Ga₂SrO₄ (space group P2₁/c), (100)-oriented surface, top layer O, then Sr, from the bulk band edges; r²SCAN; ionisation energy: 6.31 eV
AuAgF₄ (space group I4/mcm), (001)-oriented surface, top layer half a plane of Au, then 2 F, from the bulk band edges; r²SCAN; ionisation energy: 7.45 eV
RhSr₂F₇ (space group P2₁/c), (102)-oriented surface, top layer F, then 4 F and SrRh, from the bulk band edges; HSE; ionisation energy: 8.21 eV
In₄GeSb₂Te (space group I-42m), (001)-oriented surface, top layer half a plane of In, then GeTe, from the bulk band edges; HSE; ionisation energy: 4.62 eV
K2AlF5 (space group P4/mmm), (101) surface, ending in KF over 2 F, from the bulk band edges; r²SCAN; ionisation energy: 7.15 eV
MgP4 (space group P21/c), (001) surface, ending in half a plane of P over Mg, from the bulk band edges; HSE; ionisation energy: 4.98 eV
Mg3NiO4 (space group Pm-3m), (100) surface, ending in MgNiO2 over Mg2O2, from the bulk band edges; HSE; ionisation energy: 5.97 eV
As₂S₃O₁₂ (space group P2₁/c), (010)-oriented surface, top layer O (out of AsO₃), then SO (out of SO₄), O (out of SO₃), AsO₂ (out of AsO₃), half a plane of As₂O₂, O (out of AsO₃), SO, SO₂ (out of SO₃), 3 O (out of SO₄), SO₄, SO₃, SO, AsO₂ (out of AsO₃) and As₂O₂, from the bulk band edges; r²SCAN+rVV10; ionisation energy: 8.72 eV